Calculated properties

TASK predicts that ordered Fe3Al0.5Ga0.5 (Pmmm, No. 47) (3 + 3 superlattice) has a net magnetization of 1.91 μ_B/atom.